Simulation summary

crystal; space group; functional; longitudinal sound velocity v_l (polycrystalline) [km/s]; transverse elastic wave velocity in the polycrystal [km/s]; Debye temperature from elastic constants [K]
Al2Nb5V; I4/mmm; PBEsol; 5.809; 2.807; 369.0
AlMnRuW; F-43m; MACE-MPA-0 (machine-learned potential); 5.801; 2.919; 407.4
Rb6Cl2I3Br; C2; PBEsol; 2.485; 1.364; 129.7
C2SiVW2; Cm; PBEsol; 5.769; 3.118; 461.3
BrCs2I3Rb2; Cm; PBEsol; 2.132; 1.132; 102.5
GaIn2Nb3Ru6; Immm; PBEsol; 5.988; 3.186; 427.5
Pd9MgZn2; P-3m1; PBEsol; 4.665; 2.045; 282.3
CMo3NZr; Imm2; PBEsol; 7.021; 3.953; 561.2
AgCu2Zn; Pm; PBEsol; 4.532; 2.106; 298.4
BaS4SnSr; Ama2; PBEsol; 3.683; 2.039; 223.4
Y3ZnHgIn; I4/mmm; PBEsol; 3.803; 1.964; 226.6
FrRbCuAgTe2; C2/m; PBEsol; 2.920; 1.658; 170.3
BiK2Na; F-43m; PET-OMat-S (machine-learned potential); 2.425; 1.240; 124.6
Ti4Si3GeTe4; I-42m; PBEsol; 4.947; 3.031; 376.2
AlBa2Ga3Se8; Pm; PBEsol; 3.286; 1.855; 202.2
AsNbRu; F-43m; PET-OMat-S+D3(BJ) (machine-learned potential); 5.614; 2.733; 353.7